Stillinger-Weber (force field) gives ordered CdTe0.25S0.75 (P-43m, #215) a ΔE_mix vs. F-43m CdS and F-43m CdTe of 33.92 meV atom⁻¹.